Computed values

[MACE-MPA-0 (machine-learned potential)] InGa₂As₂Sb in #44: lowest optical-branch frequency at the BZ center (negative for an imaginary mode) = 51.64 cm⁻¹
[optB86b-vdW] MgLa2HfO6 in P21/c, S substituting for O (site 1 of 3), 1 in 24 (remark: doubtful: it includes the strain energy of another functional's geometry): substitution energy E_sub = 4.12 eV
[LDA] Y₂InAlN₄ in #6: calculated maximum bandgap in the neighbourhood of the Fermi energy = 0.989 eV, calculated E_LUMO − E_HOMO = 0.989 eV
[r2SCAN] Pb₂CuO₃ in #71 (remark: doubtful: the cells may be in different spin or electronic states, so their differences needn't come from the stated change): calculated energy band gap = 0.00 eV
[HSE06] Li₃SbS₄ in #121, tin-on-antimony substitution (Sn_Sb), 1 out of 8: calculated maximum bandgap in the neighbourhood of the Fermi energy = 3.146 eV, calculated E_LUMO − E_HOMO = 0.000 eV
[r²SCAN+rVV10] Bi2Fe4O9 in Pbam, P substituting for O (site 1 of 4), 1 in 18 (remark: not the ground state; doubtful: the result may owe much to the strain of another method's geometry): net spin magnetisation per cell = 36.92 μB
[BEEF-vdW] Sc₃GaN in #221: electronic density of states near the Fermi level (within about 0.4 eV) = 0.447 states/eV per atom
[r2SCAN] Sr₂Pt₄Zn₃In in #115, tin-on-indium substitution (Sn_In), 1 out of 4: a-axis lattice constant = 4.309 Å, c-axis length = 10.89 Å, average nearest-neighbor distance at the 4-coordinate dopant site = 2.632 Å, volumetric strain based on volume per atom = 0.073 %
[HSE06] Mo₂CoNi in #139, neutral antisite molybdenum on the cobalt sublattice (Mo_Co), 32-atom supercell (remark: doubtful): net spin magnetisation per cell = 7.89 μB
[BEEF-vdW] Rh5Ni in P4/mmm, (110) surface, 5.7 Å film (remark: doubtful): electronic density of states near the Fermi level (within about 0.2 eV) = 1.761 states/eV per atom
[OFR2] MgPt₅As in #123, lithium-on-magnesium substitution (Li_Mg), 1 out of 4: electronic density of states near the Fermi level (within about 0.4 eV) = 0.480 states/eV per atom
[r2SCAN] La2Ta2O5Se2 in I4/mmm, neutral Se vacancy, 33-atom cell: average displacement of first-nearest-neighbor atoms away from the defect site = -0.012 Å, maximum host-atom displacement Δr_max = 0.191 Å
[r2SCAN] Ba₂InGa₃Ge₄ in #115, neutral antisite indium on the germanium sublattice (In_Ge) (site 3 of 3), 30-atom supercell: average displacement of first-nearest-neighbor atoms away from the defect site = 0.063 Å, maximum host-atom displacement Δr_max = 0.092 Å
[r2SCAN] (101̄0) MgSc₂Pd₃ surface in #164, 4.0 Å slab: calculated energy band gap = 0.00 eV
[PBEsol] SrCaAgBi in F-43m, neutral Bi-on-Sr antisite, 32-atom cell (remark: doubtful: the moment doesn't fit the electron count, so bands are partly filled on this k-mesh): net spin magnetisation per cell = 0.601 μB, largest on-site spin moment = 0.097 μB
[r2SCAN] K₂TaNbO₆ in #44, barium-on-potassium substitution (Ba_K), 1 out of 8: a-axis lattice constant = 5.667 Å, lattice constant b = 8.014 Å, c-axis length = 5.667 Å, average nearest-neighbor distance at the 12-coordinate dopant site = 2.818 Å, volumetric strain based on volume per atom = 0.169 %
[PET-OMat-S (machine-learned potential)] Ce₂CuPtIn in #26: bulk modulus = 75 GPa
[HSE06] (101̄1) BaMg₂P₂O₈ surface in #147, 4.0 Å slab: ionisation energy = 7.49 eV
[PBEsol] (100) Li₃ClI₂ surface in #44, 6.4 Å slab: calculated direct gap E_g,dir = 4.522 eV
[r2SCAN] HfTiN₂ in #141, neutral vacancy on the nitrogen sublattice (V_N), 32-atom supercell: electronic density of states near the Fermi level (within about 0.4 eV) = 0.389 states/eV per atom
[r2SCAN] (112̄0) Y₂Ni₂Te surface in #187, 4.0 Å slab: electronic density of states near the Fermi level (within about 0.2 eV) = 0.666 states/eV per atom
[SG4] HfZrNbS₆, neutral antisite niobium on the zirconium sublattice (Nb_Zr) in a sheet, 36-atom supercell: electron work function = 5.47 eV
[EAM (force field)] (100) FeCo₂Pt surface in #119, 7.2 Å slab: γ_surf = 2.41 J/m2
[r2SCAN] Ca₂PtSi in #160, neutral vacancy on the calcium sublattice (V_Ca) (site 1 of 2), 28-atom supercell: electronic density of states near the Fermi level (within about 0.4 eV) = 0.618 states/eV per atom